According to B2GP-PLYP-D3(BJ)//ωB97X-D3(BJ), gaseous Ru(CO)3(N2) (name: tricarbonyl(dinitrogen)ruthenium) (remark: not checked against measurements) has a vertical ionization potential of 8.38 eV, a first adiabatic ionization energy of 7.68 eV, a vertical electron affinity (VEA) of 1.09 eV, an EA (adiabatic) of 1.66 eV and a vertical electron detachment energy of the anion of 2.12 eV.

At the PBE0-D3(BJ)//ωB97X-D3(BJ) level, gaseous Nb(NEt2) (name: (diethylamido)niobium) (remark: not checked against measurements) shows a vertical ionization potential of 6.07 eV, an IP_ad (cation rearranges during geometry optimization) of 5.69 eV, a vertical electron affinity (VEA) of 0.29 eV, an EA (adiabatic) of 0.36 eV and a vertical electron detachment energy of the anion of 0.38 eV.

According to r2SCAN-D4//ωB97X-D3(BJ), gaseous SnF4(NCMe) (name: (acetonitrile)tetrafluorotin) (remark: not checked against measurements) has a vertical ionization potential of 12.03 eV, an IP_ad (cation rearranges during geometry optimization) of 10.63 eV, a vertical electron affinity (VEA) of 0.43 eV, an AEA (anion consists of loosely bound fragments) of 2.32 eV and an anion VDE (anion is a weakly bound complex of fragments) of 4.49 eV.

At the B2GP-PLYP-D3(BJ)//ωB97X-D3(BJ) level, gaseous TaCl2I (name: dichloroiodotantalum) (remark: not checked against measurements; a ground state's spin is unsure) shows a vertical ionization potential of 7.35 eV, a first adiabatic ionization energy of 7.19 eV and an EA (adiabatic) of 1.51 eV.

At the PBE0-D3(BJ)//ωB97X-D3(BJ) level, gaseous GeBr2 (name: dibromogermylene) shows a vertical ionization potential of 9.77 eV.

According to B2GP-PLYP-D3(BJ)//ωB97X-D3(BJ), gaseous Ga(NCO)3 (name: tris(isocyanato)gallium) (remark: not checked against measurements) has a vertical ionization potential of 11.33 eV, a first adiabatic ionization energy of 10.92 eV, a vertical electron affinity (VEA) of 0.30 eV, an EA (adiabatic) of 2.13 eV and a vertical electron detachment energy of the anion of 3.52 eV.

At the r2SCAN-D4//ωB97X-D3(BJ) level, gaseous IrCp(CO)(NH3) (name: ammine(carbonyl)(cyclopentadienyl)iridium) (remark: not checked against measurements) shows a vertical ionization potential of 6.13 eV, a first adiabatic ionization energy of 6.04 eV, an AEA (anion consists of loosely bound fragments) of 0.52 eV and an anion VDE (anion is a weakly bound complex of fragments) of 1.94 eV.

At the r2SCAN-D4//ωB97X-D3(BJ) level, gaseous BCl2(NCO) (name: dichloro(isocyanato)borane) (remark: not checked against measurements) shows a vertical ionization potential of 10.88 eV, a first adiabatic ionization energy of 10.94 eV, an EA (adiabatic) of 0.69 eV and a vertical electron detachment energy of the anion of 1.79 eV.

According to CCSD(T)//ωB97X-D3(BJ), gaseous Co(CO)(NO)(PH3) (name: carbonyl(nitrosyl)(phosphine)cobalt) (remark: not checked against measurements; not a one-electron transition, so may not be a spectrum's first strong band) has a vertical ionization potential of 7.21 eV.

At the B2GP-PLYP-D3(BJ)//ωB97X-D3(BJ) level, gaseous Zn(OH)(Me-amd) (name: (N,N'-dimethylacetamidinato)(hydroxo)zinc) (remark: not checked against measurements) shows a vertical ionization potential of 7.91 eV and a first adiabatic ionization energy of 7.70 eV.

According to PBE0-D3(BJ)//ωB97X-D3(BJ), gaseous Ru(cod)(CO) (name: carbonyl(1,5-cyclooctadiene)ruthenium) (remark: not checked against measurements) has a vertical ionization potential of 6.71 eV, a first adiabatic ionization energy of 6.21 eV, a vertical electron affinity (VEA) of 0.56 eV, an EA (adiabatic) of 0.87 eV and a vertical electron detachment energy of the anion of 1.21 eV.

At the PBE0-D3(BJ)//ωB97X-D3(BJ) level, gaseous SnF3(OH) (name: trifluoro(hydroxo)tin) (remark: not checked against measurements) shows a vertical ionization potential of 13.01 eV, a first adiabatic ionization energy of 11.98 eV, a vertical electron affinity (VEA) of 1.17 eV, an EA (adiabatic) of 2.11 eV and a vertical electron detachment energy of the anion of 3.71 eV.

At the CCSD(T)//ωB97X-D3(BJ) level, gaseous FeH (name: iron monohydride) (remark: not checked against measurements; spin-contaminated) shows a vertical ionization potential of 7.39 eV, a first adiabatic ionization energy of 7.40 eV, a vertical electron affinity (VEA) of 0.87 eV, an EA (adiabatic) of 0.93 eV and a vertical electron detachment energy of the anion of 1.00 eV.

According to CCSD(T)//ωB97X-D3(BJ), gaseous Ca(O2CH) (name: (formato)calcium) (remark: not checked against measurements) has a vertical ionization potential of 5.60 eV, a first adiabatic ionization energy of 5.47 eV, a vertical electron affinity (VEA) of 0.85 eV, an EA (adiabatic) of 0.90 eV and a vertical electron detachment energy of the anion of 0.96 eV.

At the ωB97M-V//ωB97X-D3(BJ) level, gaseous Mg(NMe2) (name: (dimethylamido)magnesium) (remark: not checked against measurements) shows a vertical ionization potential of 6.98 eV, a vertical electron affinity (VEA) of 1.11 eV, an EA (adiabatic) of 1.22 eV and a vertical electron detachment energy of the anion of 1.25 eV.

According to B2GP-PLYP-D3(BJ)//ωB97X-D3(BJ), gaseous In(CF3)2 (name: bis(trifluoromethyl)indium) (remark: not checked against measurements) has a vertical ionization potential of 8.75 eV, a first adiabatic ionization energy of 7.62 eV, a vertical electron affinity (VEA) of 2.33 eV, an EA (adiabatic) of 2.97 eV and a vertical electron detachment energy of the anion of 3.49 eV.